## Cd4S2SeTe [Amm2]
r2SCAN meta-GGA results
remark: without LO-TO splitting
highest zone-center phonon: 263 cm⁻¹

## NaKInGaF6 [F-43m]
HSE06 hybrid DFT results
remark: without LO-TO splitting
highest zone-center phonon: 531 cm⁻¹

## TaNbRh2Pt2Zn2 [C222]
r2SCAN meta-GGA results
remark: without LO-TO splitting
highest zone-center phonon: 244 cm⁻¹

## KBrF2 [P63/mmc]
BLYP results
remark: without LO-TO splitting
highest zone-center phonon: 479 cm⁻¹